First-principles data

[DFT-PBEsol] monoclinic Ta3W2Mo (space group P2/m): density of states N(E) averaged over approximately EF ± 0.2 eV = 0.700 states/eV per atom, Hill shear modulus = 89.68 GPa, polycrystalline Young's modulus (Hill) = 240.8 GPa, ν_VRH = 0.343, longitudinal sound velocity vl (polycrystalline) = 4.706 km/s, transverse acoustic velocity vT in polycrystalline form = 2.303 km/s
[WC] rhombohedral NbB3 (space group R-3m): cell volume per atom = 9.8 Å3/atom
[DFT (r2SCAN)] Fr2NbOF5 (space group I4mm), -1.5% uniaxial strain along [100] (remark: without LO-TO splitting): ω_max(Γ) = 889 1/cm
[DFT (r2SCAN)] monoclinic BaPdTe2O6 (space group C2/c) (remark: without LO-TO splitting): ω_max(Γ) = 791 1/cm